CrGeAl$_2$ [I4/mmm, tetragonal], at 10 GPa by BEEF-vdW -> DOS within ~0.4 eV of E$_F$ 0.585 states/eV per atom, maximum local spin moment 1.704 Bohr magnetons
ScSb3Se4Te2, sheet, +3% uniaxial strain in its plane, at right angles to a shortest lattice vector by LAK (remark: doubtful) -> CBM depth below vacuum 4.6 eV